{"formula": "hydrogen interstitial in the subsurface region of Pd(100)", "case": "1.6 H nm⁻², minimum-energy site for 2.15 Å ≤ depth ≤ 4.3 Å", "xc": "r2SCAN+rVV10 on rescaled rev-vdW-DF2 geometries", "reaction energy ΔE for 1/2 H2(g) → absorbed H (ΔE < 0 exothermic) [eV]": -0.09}
{"formula": "bare (110)-oriented copper surface", "case": "Cl atom (in Cl4Mo; bonded to Mo, and to Cu of the surface; one of 2 alike) of the adsorbed product of the step MoCl5 → MoCl4* + Cl*, adsorbed at an areal density of 0.93/nm²", "xc": "r2SCAN ΔSCF on r2SCAN+rVV10 geometries", "remark": "its lab check passed, but had no case like this; the product may have lower forms", "Cl 2p3/2 BE (vs. E_F, one-point calibration to experiment) [eV]": 198.51}
{"formula": "anatase TiO2 with 1 Nd for Ti and 1 Ta for Ti in 16 formula units", "case": "lowest arrangement found, stress-free, space group Pm, the ideal anatase cell's axes a ≤ b", "xc": "LDA", "remark": "not checked against measurements", "unit-cell dimension a [Å]": 3.748, "unit cell parameter b [Å]": 3.766, "unit-cell dimension c [Å]": 9.863, "V/Z [Å^3]": 34.81, "largest deviation of α, β or γ from 90° [°]": 0.7}
{"formula": "wurtzite GaN with Be on 12.5% of the cation sites and Sn on 12.5% of the cation sites", "case": "stress-free, one quasi-random Ga36Be6Sn6N48 cell, uniform polarization reversal through the layered hexagonal structure", "xc": "PBEsol", "remark": "not checked against measurements", "energy barrier to polarisation reversal, ΔE_b [meV per formula unit]": 396.0, "energy of the switched state referenced to the as-built state, dopants staying on the same sites [meV per formula unit]": 0.0, "c-axis spontaneous polarization, half the polarization change on switching [μC/cm2]": 133.2}
{"formula": "Al(CH3CH(CH2)CH3)F2 adsorbed on Al-terminated Ni2Al3(10-11)", "xc": "r2SCAN+rVV10//rev-vdW-DF2", "remark": "the same calculation in rev-vdW-DF2 missed its lab check on binding energies", "adsorption free energy in the harmonic approximation at 200 °C and 10 Pa [eV]": -1.28, "adsorption free energy in the harmonic approximation at 300 °C and 10 Pa [eV]": -0.99, "adsorption free energy in the harmonic approximation at 400 °C and 10 Pa [eV]": -0.71}
{"formula": "α-cristobalite SiO2(101) terminated by 4.9 non-geminal single silanol groups per nm²", "case": "reaction O-WCl3(OH)* + H2O → O-WCl2(OH)2* + HCl (co-reactant's ligand exchange; following O-H* + WCl5 → O-WCl4* + HCl and then O-WCl4* + H2O → O-WCl3(OH)* + HCl; the grafted W is bonded to one O and one OH of the surface), 1.63 nm² surface cell", "xc": "HSE06-D3(BJ)//r2SCAN+rVV10", "remark": "r2SCAN+rVV10 missed its lab check on barriers; a higher saddle may lie on the way; a lower path may exist", "activation energy with respect to the adsorbed reactant [eV]": 1.13, "transition state energy with respect to the isolated reactants [eV]": -0.08, "reverse barrier from the adsorbed products [eV]": 0.15, "overall barrier height, largest energy difference between any state and a later, higher one, counting desorption [eV]": 1.40}
{"formula": "Rh(111) with no preadsorbed species", "case": "gain peak (mostly the C-H stretch of CH bonded to two C and Rh) in the infrared difference spectrum (after less before, reacting groups only, field normal to the surface, 20 cm-1 line width) of the step RuCp2 → Ru(C5H5)* + C5H5*, cell area 1.0 nm²", "xc": "r2SCAN+rVV10", "remark": "such values missed their lab check in r2SCAN+rVV10; the product may have lower forms", "harmonic wavenumber [1/cm]": 3169}
{"formula": "Si0.5Ge0.5(100) with Si–OH and Ge–H on every dimer, alternating sides along the dimer row", "case": "N atom (in C11H24N3Zr; bonded to H, 2 C and Zr) of reacted ZrCp(NMe2)3 (turned into C11H24N3Zr (with H from the slab, on O)), adsorbed at an areal density of 0.82/nm²", "xc": "PBEsol ΔSCF on r2SCAN+rVV10 geometries", "remark": "not checked against measurements; one random arrangement of the alloy; other products may be lower", "ΔE_B N 1s relative to ZrCp(NMe2)3 in the gas phase, N with 2 C and Zr neighbours, averaged over 3 atoms [eV]": 1.48}
{"formula": "gas-phase conversion of MoO2Cl2 to MoO2BrCl via protonolysis by HBr with release of HCl", "xc": "PW6B95-D3(BJ)//ωB97X-D3(BJ)", "remark": "the same calculation in ωB97M-V missed its lab check on activation energies", "activation enthalpy ΔH‡ at 298 K for the singlet pathway from isolated reactants [kJ/mol]": 48.8}
{"formula": "aluminium nitride (AlN)", "case": "scandium atom occupying an aluminum lattice site neighboring a zirconium atom occupying an aluminum lattice site, lowest-energy structure taken separately for each charge", "xc": "HSE06", "remark": "not checked against measurements", "lowest principal elastic dipole moment at charge +1 and E_F = E_v (positive sign: defect expands the lattice) [eV]": 18.3, "intermediate principal component of the defect elastic dipole in charge state +1, Fermi energy at the valence-band maximum, positive for a defect that expands the host [eV]": 20.7, "most positive principal value of the elastic dipole tensor for charge state +1, Fermi level pinned at the VBM (positive for an expansive defect) [eV]": 21.5}
{"formula": "amorphous Ga-Zn oxide (Ga:Zn = 1:1)", "case": "O atom (bonded to 1 Ga and 3 Zn; 3.14 Å from the defect) at interstitial H (charge -1; as a hydroxyl; nearest metals Ga at 2.4 Å, Zn at 2.5 Å, Zn at 2.5 Å, Ga at 2.8 Å and Ga at 3.0 Å)", "xc": "LAK on r2SCAN geometries", "remark": "such values missed their lab check; a learned potential made the glass; metals trap two of the electrons", "oxygen-17 quadrupolar coupling C_Q [MHz]": 3.80}
{"formula": "bare cubic TaN(100), distorted", "case": "surface Ta atom (bonded to 5 N, and to Mo of the adsorbate; 0.5 Å below the adsorbate-free surface's top heavy atom) beside the adsorbed product of the step MoO2Cl2 → MoO2Cl* + Cl*, coverage 0.65 per nm²", "xc": "RPBE ΔSCF on r2SCAN+rVV10 geometries", "remark": "its lab check passed, but had no case like this; the thin slab distorts; the surface is metastable, as it has a lower form; the program warned about the relaxation's electronic state; the slab is probably too thin, so it may be 0.4 eV off; the product may have lower forms", "Ta 4f7/2 binding energy shift relative to the substrate peak [eV]": -0.55}
{"formula": "amorphous oxide of In and Ga in the atomic ratio 1:1", "case": "Ga atom (bonded to 4 O at 1.83 to 1.85 Å), no defects, quench #5", "xc": "HSE06 on r2SCAN geometries", "remark": "such values missed their lab check; a learned potential made the glass", "⁷¹Ga quadrupole coupling C_Q (eQV_zz/h) [MHz]": -7.3}
{"formula": "clean GaN(10-10)", "case": "C atom (bonded to H, N and C; one of 2 alike) of intact adsorbed pyridine, adsorbed at an areal density of 1.01/nm²", "xc": "r2SCAN ΔSCF on r2SCAN+rVV10 geometries", "remark": "its lab check passed, but had no case like this; less sure, as electrons probably drifted into a level that the hole pulls down", "BE(C 1s) relative to E_vac of the surface prior to adsorption (single-line experimental calibration) [eV]": 291.41}
{"formula": "bare (110)-oriented tungsten surface", "case": "C atom (bonded to H and 2 C, and to 2 W of the surface) of intact adsorbed tricarbonyl(1,3-cyclohexadiene)ruthenium, adsorbed at an areal density of 0.88/nm²", "xc": "RPBE ΔSCF on r2SCAN+rVV10 geometries", "remark": "not checked against measurements; partly dissociated, with a bond stretched by over 18%", "core-level C 1s binding-energy shift (relative to C bonded to H, 2 C and Ru in gaseous Ru(chd)(CO)3, 1.41, 1.43 and 2.19 Å from its heavy neighbours, after adding the adsorbate-free surface's work function) [eV]": -1.62}
{"formula": "W2C", "sg": "P-31m", "case": "Re migration by the vacancy mechanism, on W's site, paired with a vacancy of W", "xc": "r²SCAN", "Bader atomic charge of rhenium in the transition-state configuration [e]": 0.29, "transition-state rhenium magnetic moment [μB]": 0, "relaxation volume ΔV_rel at the transition state [Å^3]": -4.3, "shortest Re-C interatomic distance at the saddle point [Å]": 2.06, "shortest Re-W interatomic distance at the saddle point [Å]": 2.61}
{"formula": "the intermediate in the aqueous oxidation of the Si-H bond of Si(SiH3)3-H (a cluster model of silicon) by H2O2", "case": "1 further explicit water, etchant at 1 mol/L, multistep oxidation; at this point: adduct", "xc": "ωB97M-V/SMD//B3LYP-D4", "Si–H(leaving group) Wiberg bond index": 0.75, "central Si atomic charge (IAO) [e]": 0.20, "IAO charge q(H) of the leaving atom [e]": -0.26, "Si-O Wiberg bond order (new bond)": 0.28}
{"formula": "gas-phase dissociation GaMe2(hmds)⁺ → GaMe(hmds) + CH3⁺", "case": "hmds: bis(trimethylsilyl)amido", "xc": "ωB97M-V//ωB97X-D3(BJ)", "remark": "not checked against measurements", "fragmentation energy at 0 K [eV]": 5.31}
{"formula": "monoclinic HfO2", "sg": "P21/c", "case": "Sc on Hf's site next to interstitial H, charge +1, spin 1/2, about C1 symmetry, nucleus: O with 3 Hf at 2.05 to 2.13 Å, 2.72 Å from the atom with the most spin", "xc": "PBEsol on HSE06 geometries", "¹⁷O hyperfine coupling (A_xx + A_yy + A_zz)/3 [MHz]": -3.94, "anisotropic ¹⁷O hyperfine coupling constant b (A∥ = a + 2b) [MHz]": -11.3, "¹⁷O quadrupolar coupling constant C_Q [MHz]": 0.92, "spin-up minus spin-down electron count in the atom's Voronoi cell [electrons]": 0.072}
{"formula": "indium monophosphide (InP)", "case": "yttrium atom occupying an indium lattice site, q = 0", "xc": "r²SCAN", "avg. Bader charge (4 P sites, 2.7 Å from defect center) [e]": -1.07, "avg. Bader charge (11 In sites, 4.2 Å from defect center) [e]": 0.82, "avg. Bader charge (4 P sites, 4.9 Å from defect center) [e]": -0.82}
{"formula": "reaction TiCpCl3* → TiCpCl2* + Cl* on Si-terminated C49-TiSi2(021) (axes a < c < b)", "xc": "optB88-vdW//rev-vdW-DF2", "remark": "the same calculation in rev-vdW-DF2 missed its lab check; an adsorbed state has a lower form, perhaps behind a barrier; DFT didn't follow the whole path", "intrinsic activation energy of the surface step, from the adsorbed reactant [eV]": 0.16}
{"formula": "gaseous Cr(NH2O)(OH)Cl2", "xc": "ωB97X-D3(BJ)", "permanent dipole moment [D]": 4.91}
{"formula": "amorphous Al2O3 on β-Ga2O3(-201)", "case": "Al atom (bonded to 5 O at 1.80 to 1.90 Å; 3.4 Å from the defect's centre; 4.0 Å into the amorphous Al2O3 from the interface) at an O vacancy (charge 0; 1.9 Å into the amorphous Al2O3 from the interface) in a stack", "xc": "r2SCAN ΔSCF on HSE06 geometries", "remark": "atoms' shifts narrowly missed their lab check; one small model of the interface; the glass has partly ordered; the frozen core made Al's shifts 12% off in test molecules", "XPS binding-energy shift of Al 2p from the same atom's defect-free value [eV]": -0.10}
{"formula": "MFM capacitor at V = 0 (film: Pca21 Hf0.5Zr0.5O2 (111), both electrodes: Ru (0001))", "case": "6 cation planes thick, ordered alloy, hcp Ru strained to fit the film, abrupt single-domain model, polarization counted from cubic fluorite, with W in place of the metal of the electrode's first plane at its top interface", "xc": "r2SCAN+rVV10", "remark": "not checked against measurements", "difference in average electron barrier height of the two interfaces (polarization up minus down) [eV]": -0.30, "areal energy difference ΔE/A (polarised up minus polarised down) [J/m2]": 0.04, "top-electrode voltage that equalises the energies of the two polarisation states (to first order) [V]": -0.07}